Simulation summary

Formula & Space group & System & Theory & Remark & Result \\
\hline
the aqueous cleavage of the Si-O bond of Si(OSiH3)F2-OSiH3 (a cluster model of SiO2) by acid hydrolysis with H3O⁺ & - & 4 further explicit waters, etchant at 1 mol/L, associative path & r2SCAN-D4/SMD//B3LYP-D4 & this method missed its lab check; probably too high, as the hydronium must stay beside the bond & ΔG$_{RC}$ relative to isolated reactants (T = 25 °C) 28.3 kJ/mol; Gibbs free energy of the first transition state (Si-O bond formation) relative to the separated reactants at 25 °C 61.1 kJ/mol; Gibbs free energy at 25 °C of adduct intermediate Int1 referenced to the infinitely separated reactants 49.5 kJ/mol; ΔG(TS2, 2 H transfers) vs. separated reactants at 25 °C 54.2 kJ/mol; Gibbs free energy of the second intermediate (adduct) relative to the separated reactants at 25 °C 54.6 kJ/mol; G(TS3, Si-O breaking) − ΣG(isolated reactants) at 25 °C 62.3 kJ/mol \\
Ru(Me-amd)2(CO)2 adsorbed on Ru(0001) precovered with 5.7 CO per nm² & - & 1.59 nm² cell, Me-amd: N,N'-dimethylacetamidinate & RPBE//rev-vdW-DF2 & the same calculation in rev-vdW-DF2 missed its lab check on clean surfaces & ΔE$_{ads}$ (negative for stable adsorption) 1.27 eV; change in adsorbate binding energy from the clean surface (positive = weakened, negative = strengthened) 2.05 eV \\
amorphous GaZnO_x (Ga/Zn = 2/1) & - & Ga atom (bonded to 4 O; 2.62 Å from the defect) at interstitial H (charge +1; as a hydroxyl; nearest metals Ga at 2.4 Å, Zn at 2.4 Å, Ga at 2.6 Å, Ga at 3.1 Å and Ga at 3.3 Å) & DFT-r2SCAN & such values missed their lab check; a learned potential made the glass & ⁷¹Ga quadrupole coupling constant (C_Q) -13.0 MHz; asymmetry parameter of the nuclear quadrupole interaction 0.88 \\
amorphous In-Zn oxide (In:Zn = 1:2) & - & Zn atom (bonded to 4 O; 2.33 Å from the defect) at interstitial H (charge -1; as a hydroxyl; nearest metals Zn at 2.3 Å, In at 2.4 Å, Zn at 2.5 Å, Zn at 2.6 Å and In at 3.1 Å) & HSE06 on r2SCAN geometries & such values missed their lab check; a learned potential made the glass; it may ionize in a larger cell; metals trap two of the electrons, and in HSE06 such forms are almost never as stable as charge +1; includes a lasting rearrangement of the glass & C_Q (e²qQ/h) of ⁶⁷Zn -11.9 MHz \\
In-Ga-Zn oxide (amorphous, 3:1:2 metal atomic ratio) & - & In atom (bonded to 6 O; to 5 O without the defect; 3.85 Å from the defect) at an O vacancy with one H 4.0 Å away (charge -1; as H on metal; the missing O was bonded to 2 In and 2 Zn; the metals nearest to the vacant site are In at 1.3 Å, In at 1.7 Å, In at 2.8 Å, Zn at 3.8 Å and Ga at 3.8 Å) & DFT-r2SCAN & such values missed their lab check, which had only other elements; a learned potential made the glass; metals trap two of the electrons, and in HSE06 such forms are almost never as stable as charge +1 & C_Q(¹¹⁵In) 184 MHz; asymmetry parameter of the nuclear quadrupole interaction 0.81 \\
anatase TiO$_{2}$(001) with 10.9 HCl per nm² adsorbed on the clean surface & - & in-plane supercell area: 1.28 nm2 & r2SCAN+rVV10 & a rebuilt layer, which a real surface needn't reach; the starting surface has a lower form & mean q$_{Bader}$(O) before modification, lifted surface O bonded to 2 added H atoms -1.10 e; mean Bader charge after the modification, lifted surface O bonded to 2 H of the added atoms -1.25 e; average pre-modification O–Ti bond distance over the unbroken backbonds of lifted surface O coordinated to 2 added H 1.968 Å; mean intact O–Ti back-bond length after modification for a raised surface O atom bound to 2 added H 2.145 Å \\
subsurface interstitial O under the N-terminated ε-TaN(10-11) surface & - & the most weakly bound atom of an adsorbed layer of 9.5 O atoms/nm² (8 per cell), with the others left on the surface, most stable site 2.15 to 4.3 Å deep & rev-vdW-DF2 & the layer reconstructs the surface, and other reconstructions may be lower; a whole plane shifted sideways, so it may depend on the slab's size; metastable, as a structure with a displaced host atom lies lower & lowest of the three vibrational frequencies of O (host atoms fixed) 586 cm⁻¹; O local vibrational mode (LVM) frequency, middle of three, host frozen 659 cm⁻¹; O vibrational frequency (highest of three modes, frozen lattice) 686 cm⁻¹ \\
Al(CH3CH(CH2)CH3)2I adsorbed on Al/Cu-terminated η2-CuAl(001) (axes b < c < a) & - & - & detailed balance with unit sticking on rev-vdW-DF2 & this method missed its lab check on binding energies & log10 k$_{des}$ (s⁻¹) at 200 °C -1.5; log10 k$_{des}$ (s⁻¹) at 300 °C 2.1; log10 k$_{des}$ (s⁻¹) at 400 °C 4.5 \\
zinc-blende Si$_{0.5}$Ge$_{0.5}$ & - & nearest-neighbor Sb$_{Si}$–O$_{i}$ pair, an ordered alloy, charge -1, atom: O with 2 Si at 1.75 to 1.76 Å, part of the defect & PBEsol ΔSCF on r2SCAN geometries & such values missed their lab check; one k-point can split like atoms by about 0.3 eV & O 1s core-level binding energy shift relative to interstitial O in charge state 0 -0.85 eV \\
monoclinic ZrO$_{2}$ & - & nearest-neighbor Ca$_{Zr}$–Cl$_{O}$ pair, charge 0, spin 1/2, on the O site with 3 Zr at a mean 2.09 Å, about C1 symmetry, nucleus: Zr with 6 O at 2.06 to 2.19 Å and 1 Cl at 2.48 Å, 4.42 Å from the atom with the most spin & DD-PBE0 on HSE06 geometries & this charge is never the stable one & e²qQ/h (⁹¹Zr) -33.4 MHz; Voronoi spin population of the atom 0.002 electrons \\
In-Ga-Zn oxide (amorphous, 1:3:2 metal atomic ratio) & - & O atom (of those within 4 Å) whose 1s level changes most at an O vacancy (charge +2) & LAK ΔSCF on r2SCAN geometries & not checked against measurements; a learned potential made the glass; without the cell's charged background, about 0.2 eV higher per unit of positive charge; some sites include a lasting rearrangement of the glass & O 1s core-level shift (CLS) averaged over 33 sites and referenced to the mean O binding energy in the defect-free film 0.36 eV; E$_{b}$(O 1s, lowest of 33 sites) − E$_{b}$(O 1s, defect-free film mean) -0.68 eV; highest O 1s core-level shift among 33 sites, relative to the mean O 1s binding energy of the defect-free film 0.97 eV; average O 1s BE shift for the 5 sites with 1 In and 2 Ga nearest neighbors (vs. the O mean in the defect-free film) 0.48 eV \\
tungstenite (WS$_{2}$) & P6$_{3}$/mmc, no. 194 & nearest-neighbor C$_{S}$–C$_{S}$ pair, 2H polytype, at the measured lattice, charge -1, D3h symmetry, local vibrational mode: the highest of 5, shared by the defect's C and C, 2-fold degenerate & RPBE & - & ν$_{harm}$ 707 cm⁻¹ \\